First-principles data

| crystal | symmetry | case | method | remark | result |
|---|---|---|---|---|---|
| KCuH2 | C2/m | (110)-oriented surface, 4.2 Å thick film | GW (G0W0@PBEsol) | - | theoretical min. direct gap 4.273 eV |
| UPS | P4/nmm | (100)-oriented surface, 14.8 Å thick film | LDA+SOC | - | DOS near E_F (about ±0.2 eV) 1.828 states/eV per atom; maximum local spin moment 1.398 Bohr magnetons; magnitude of the largest atomic orbital magnetic moment 1.757 Bohr magnetons |
| HfTaV2S8 | P2/m | sheet, 1 layer | HLE17 | - | total magnetic moment per atom 0.25 μ_B/atom |
| Fe2Al | P-3m1 | (0001) surface, 5.1 Å film | PBEsol+SOC | - | surface energy per unit area 2.83 J m-2 |
| BaP2O4H4 | Ccce | neutral Cu_{i} center, 44-atom supercell | r2SCAN+rVV10 | - | net spin magnetisation per cell 1 Bohr magnetons; maximum local spin moment 0.064 Bohr magnetons |
| Y3IrPtAgIn3 | P3 | Fe_{Pt} center, site fraction 1/6 | DFT-r2SCAN | - | DOS near E_F (about ±0.4 eV) 0.542 states/eV per atom; spin polarization P close to the Fermi level -4.13 %; net spin magnetisation per cell 2.632 Bohr magnetons; maximum local spin moment 2.911 Bohr magnetons |
| Au7Cu2 | P-62m | (10-10)-oriented surface, 6.7 Å thick film | BEEF-vdW | doubtful | E_vac − E_F 5.29 eV |
| W2Cu5Pt7Ni2 | I-42m | - | MACE-MPA-0 (machine-learned potential) | - | cell volume per atom 13.9 Å³ per atom |